Calculated properties

CoNiSi4 [P4/mmm], (101) surface, 6.2 Å film by DFT (PBE) -> vacuum work function 5.0 eV
trigonal Sn2GeSe6 [P-31m] by HSE06@PBE -> calculated band gap 0.9 eV
K2NaSbS4 [I-42m] by SevenNet-l3i5 (machine-learned potential) -> heat of formation -0.9 eV per atom
rhombohedral InGaAsSb (11-20) surface [R3m], 6.5 Å thick film by r2SCAN meta-GGA -> electron affinity (EA) 4.6 eV
HfZrSeS3O2, arsenic at the oxygen position (next to 1 S) in a sheet, doped with 12.5% arsenic, biaxially strained in-plane by -2% by DFT (PBE) -> thickness between the outermost atoms 6.469 Å, ⟨dNN⟩ at the dopant site 2.264 Å, relative change in area per atom 0.000 %
8H-silicon carbide [P6_3mc] by HSE06 hybrid DFT -> calculated widest DOS gap near the Fermi level EF 2.690 eV, calculated energy gap between occupied and unoccupied states 2.690 eV; vs measured: band gap = 2.86 eV (8H, indirect, exciton gap)
monoclinic PtPdSe4 (001) surface [P2_1/c], 8.9 Å thick film by DFT (PBEsol) -> surface energy per unit area 0.6 J m-2
monoclinic Ge3SSeTe (010) surface [Cm], 10.0 Å thick film by DFT (PBE) -> electron affinity (EA) 4.2 eV
Nowotny–Juza lithium zinc phosphide (110) surface, 14.2 Å thick film by DFT (PBE) -> electron affinity (EA) 3.0 eV
trigonal Ga2AlPSb2 (11-20) surface [P3m1], 4.2 Å thick film by RPBE -> electron affinity (EA) 3.6 eV
orthorhombic Ta2NbC3 (001) surface [Immm], 4.8 Å thick film by PET-OMat-S (machine-learned potential) -> surface energy per unit area 3.1 J m-2
monoclinic HfZr2TiN4 [P2/m], tungsten at the zirconium position (site 2 of 2), 1 in every 8 substituted by MACE-MPA-0 (machine-learned potential) -> ΔE_sub 3.0 eV
aluminum nitride, indium at the aluminum position, 1 in every 18 substituted by DFT (PBEsol) -> length of lattice vector a 3.135 Å, c lattice constant 5.030 Å, average distance from the impurity site to the 4 nearest atoms 2.102 Å, volumetric strain based on volume per atom 2.349 %
rhombohedral CuBiO3 [R-3c] by DFT (PBE) -> average volume per atom 14 Å³/atom
zinc-blende aluminum phosphide by DFT (PBEsol) -> length of lattice vector a 5.469 Å, volumetric mass density 2.353 g cm⁻³, average nearest-neighbour interatomic distance 2.368 Å, mean interatomic distance between aluminum and its 4 nearest neighbouring atoms 2.368 Å; vs measured: a = 5.451 Å (cubic), density = 2.401 g/cm³ (zincblende)
InGa3As2Sb2 [P3m1], (11-20) surface, 6.4 Å film by DFT (PBE) -> surface energy per unit area 0.3 J m-2